* hexagonal GeO2, Cu diffusing interstitially, path: the lowest for long-range travel along one line, charge +1: DFT-r2SCAN (remark: not checked against measurements) lowest principal value of the elastic dipole difference, saddle point minus orientation-averaged ground state (positive = expansive) -1.4 eV, middle principal value of the elastic dipole difference between the transition state and the orientational average of the ground state, positive for expansion 0.1 eV, largest eigenvalue of ΔP_ij = P_ij(saddle) − ⟨P_ij(ground state)⟩ averaged over orientations (positive for lattice expansion) 2.1 eV
* aqueous cleavage of the Ge-H bond of GeH(GeH3)2-H (a cluster model of germanium) by HF with acetic acid, microsolvated by 3 additional H2O, c(preassociated etchant) = 1 mol/L, direct path without an adduct: ωB97M-V/C-PCM//B3LYP-D4 (remark: this method missed its lab check; the change with temperature is unreliable; ωB97M-V's barriers for Ge and SiGe are far above those from measured etch rates) log10 of the per-bond transition state theory rate in s⁻¹ at 80 °C with 1 M preformed etchant complex -10.3
* two-atom system of uncharged C and I in free space, lowest-energy electronic solution found, vs. two non-interacting atoms: scalar-relativistic MP2 (remark: not checked against measurements) pair potential V(r) at r = 0.5 Å 695.3 eV, pair potential V(r) at r = 0.6 Å 400.4 eV, pair potential V(r) at r = 0.7 Å 242.0 eV, pair potential V(r) at r = 0.8 Å 153.3 eV, pair potential V(r) at r = 0.9 Å 99.84 eV, pair potential V(r) at r = 1 Å 65.16 eV
* reaction Al(C2H5)3* → Al(C2H5)2* + C2H5* on Al/Ni-terminated NiAl(110) precovered with 6.4 Cl per nm², in-plane cell area 0.94 nm²: optB88-vdW//rev-vdW-DF2 (remark: the same calculation in rev-vdW-DF2 missed its lab check on clean surfaces' barriers; the layer rearranges into a higher form than its reference, and a lower one may exist; the search may have missed a lower arrangement of the layer; it binds differently on the clean surface) ΔE_TS relative to the clean surface (gas-phase reference for both) 0.24 eV
* transfer of one hydrogen atom from adsorbed CH2NH2 to the Mo/N-terminated β-Mo2N(001) surface to leave adsorbed CH2NH: optB88-vdW//rev-vdW-DF2 (remark: the same calculation in rev-vdW-DF2 missed its lab check; the program warned about an electronic state) activation energy from the adsorbed reactant 1.10 eV
* gaseous FeCp(OH), name: (cyclopentadienyl)(hydroxo)iron: PBE0-D3(BJ)//ωB97X-D3(BJ) (remark: not checked against measurements; a ground state's spin is unsure) adiabatic ionization potential 7.82 eV
* *CHNH → *CNH + *H on RuAl(100) (Al-terminated): RPBE//rev-vdW-DF2 activation energy from the adsorbed reactant 1.25 eV
* CH2CC* + O* → CHCC* + OH* step on the (111) surface of Mo: r2SCAN+rVV10//rev-vdW-DF2 (remark: not checked against measurements) reaction energy at infinite separation of the adsorbed species 0.53 eV
* Rh in Fm-3m, substitutional Mg: DFT-PBEsol (remark: this method missed its lab check) diagonal component of the isotropic elastic dipole tensor, P_11 = P_22 = P_33 (positive for lattice expansion) 3.2 eV
* Y-doped polar orthorhombic ZrO2 (Pca2₁) with Y on 6.25% of cation sites and charge-compensating vacancies on 1.56% of O sites, (001)-oriented film at -3% epitaxial strain, biaxial, one Zr30Y2O63 special quasirandom structure, uniform switching through the Pbcm phase, oxygen ions passing through the cation planes: r2SCAN+rVV10 mean anion travel with respect to the cation sublattice 0.704 Å, effective anion charge averaged over the switching path -1.93 e
* 3C-SiC (F-43m) with Bi on 1.56% of the C sites (7.6×10²⁰ cm⁻³), periodic array of neutral dopants, at the undoped r2SCAN lattice, no spin-orbit coupling: TASK on r2SCAN geometries (remark: not checked against measurements) ΔE_CBM (doped minus undoped, host cores aligned) -0.108 eV, spectral weight retained by the conduction band edge 97 %, bismuth character of the conduction band edge 2.0 %
* solid Zr(C16H34N2O2)(OiPr)2 (C16H34N2O2 has SMILES CN(CCN(C)CC([O-])C(C)(C)C)CC([O-])C(C)(C)C), molecular crystal, P-1 symmetry, primitive-cell Z = 2, hypothetical structure with the Ti analogue as template: PBE0-D4//rev-vdW-DF2 (remark: the same calculation in rev-vdW-DF2 missed its lab check on differences between like compounds) static sublimation energy without vibrational contributions 109.4 kJ/mol, approximate solid-to-gas enthalpy change at 298 K (static energy change − 2RT) 104.4 kJ/mol, D4 dispersion contribution to the static sublimation energy 132.4 kJ/mol
* Ni2In3 in P-3m1, r²SCAN geometry: DFT-HSE06 (ρ₀λ)_a, constant mean free path 12.1 ×10⁻¹⁶ Ω m², resistivity–mean free path product for transport along c, constant-λ approximation 17.7 ×10⁻¹⁶ Ω m², ρ_0λ from the directionally averaged conductivity in the constant-mean-free-path approximation 13.6 ×10⁻¹⁶ Ω m²
* electron-induced heterolytic dissociation GeH2(NH3) → GeH2⁻ + NH3⁺ in the gas phase: ωB97M-V//ωB97X-D3(BJ) (remark: not checked against measurements) thermodynamic threshold energy at 0 K 9.98 eV
* Al3Ta in I4/mmm, native Al interstitial, D0_22 structure: r2SCAN + dilute-defect thermodynamics (remark: not checked against measurements; a host atom left its site as it relaxed; may not be converged with the cell's size) effective E_f of the defect in stoichiometric material at low T 4.04 eV
* H_i defect in amorphous Ga-Zn oxide, cation ratio Ga:Zn = 1:1, average over 3 sites with 1 Ga around the site: DFT-HSE06 (remark: a learned potential made the glass; not checked against measurements; in r2SCAN it would probably ionise first at some sites) min. hopping barrier (single hop), H moving among metals, charge state -1 1.13 eV
* 3C-SiC in F-43m, B-on-C substitution, minimum-energy configuration at every charge state: DFT-HSE06 (remark: the spin is unsure; not checked against measurements) (0/+) thermodynamic transition level above the valence band edge 0.17 eV, ∂(ε(+1/0) − E_VBM)/∂P 1 meV/GPa, shift per unit pressure of the (+1/0) trap depth measured from the conduction band edge, E_C − E_T -4 meV/GPa
* gas-phase dissociation SiEt2Cl2⁻ → SiEtCl2 + C2H5⁻: ωB97M-V//ωB97X-D3(BJ) (remark: not checked against measurements; the ion is at best metastable) ΔE of dissociation at 0 K 3.99 eV
* amorphous gallium-zinc oxide (2:1 Ga:Zn), Ga atom (neighbours O at 1.82, 1.90 and 1.91 Å; H at 1.58 Å; nearest metal Ga at 3.23 Å; 1.58 Å from the defect) at an O vacancy holding two H (charge 0; as two H on metals; the missing O was bonded to 3 Ga; nearest metals Ga at 1.9 Å, Ga at 2.0 Å, Ga at 2.4 Å, Ga at 3.3 Å and Ga at 3.4 Å): HSE06 on r2SCAN geometries (remark: such values missed their lab check; a learned potential made the glass) NQCC C_Q for Ga-71 -14.9 MHz, quadrupole asymmetry parameter η 0.33
* otherwise adsorbate-free Ge(001)-(2×1), reaction PH2* → PH* + H* (decomposition of an adsorbed fragment; the group's H moves to a surface Ge atom that is two bonds from its site, and its P atom bonds to a surface Ge atom that is two bonds from its site) at the two atoms of one dimer (Ge-PH2 and Ge-H), A = 2.56 nm² per surface cell: r2SCAN+rVV10 (remark: a bare dimer is flat rather than buckled in some state) H-Ge bond length of the newly formed bond in the product 1.54 Å, P-Ge bond length of the newly formed bond in the product 2.46 Å
* β-Si3N4, C-on-Si substitution, minimum-energy configuration at every charge state: DFT-HSE06 (remark: the supercell may bias an open shell's anisotropy; a charge isn't stable at this strain; not checked against measurements) (+1/0) charge transition level above the VBM at -2% biaxial strain in the (001) plane -0.254 eV
* reaction 27/2 Mo3Si(s) + Mo((CH3)3CN)2(N(CH3)2)2(g) → 7/2 Mo5Si3(s) + Si3N4(s) + 12 Mo2C(s) + 15 H2(g): optB88-vdW//rev-vdW-DF2 (remark: this method missed its lab check, putting depositions too far uphill) ΔE_rxn (electronic) -4.35 eV, Δ_rG at 200 °C, p_i = 1 bar for every gas -15.30 eV, Δ_rG at 300 °C, p_i = 1 bar for every gas -16.87 eV, Δ_rG at 400 °C, p_i = 1 bar for every gas -18.48 eV
* elementary step SiCl2I2* → SiClI2* + Cl* on the Si-terminated (011) surface of IrSi (axes b < a < c): RPBE//rev-vdW-DF2 (remark: not checked against measurements) reaction energy at infinite separation of the adsorbed species -1.65 eV
* the second transition state in the aqueous cleavage of the Zr-O bond of ZrF3-OZr(OH)3 (a cluster model of ZrO2) by F⁻, 3 further explicit waters, etchant at 1 mol/L, a path on which the metal first binds the new group; at this point: Zr-O breaks: B3LYP-D4/C-PCM d(Zr–O) for the bond to the leaving group 3.239 Å, imaginary frequency magnitude 113 cm^-1